r²SCAN+rVV10 predicts that Cs₂Cu₂Sb₂Se₅ (P-1, #2) has an elastic stiffness C45 of 1.7 GPa, an elastic stiffness C46 of -1.2 GPa and an elastic stiffness C56 of -0.9 GPa. DFT (r2SCAN) gives PrRuSi₂ (P2₁/m, #11) an imaginary dielectric function ε_2 (interband only) at 3 eV of 14 and an imaginary dielectric function ε_2 (interband only) at 5 eV of 9.6. r²SCAN+U shifted to the HSE06 gap gives Cd₂MnPaO₆ (P-1, #2) a static refractive index n(0) of 2.10, an electronic contribution to the dielectric constant of 4.42, a refractive index at 589 nm of 2.16, a birefringence Δn at long wavelengths of 0.116, a birefringence Δn at 589 nm of 0.131 and an Abbe number V_d of 26. DFT (r2SCAN) gives Li₂MnSnS₄ (Pc, #7) an elastic stiffness C46 of -0.1 GPa.